Simulation summary

Within r²SCAN, ordered Cs₀.₅Rb₀.₅SbSe₂ (C2, #5) is found to have a r2SCAN gap without the coupling of 1.72 eV.
Within r²SCAN, Cs₃Te₂S (P6̄2m, #189) is found to have a r2SCAN gap without the coupling of 0.89 eV.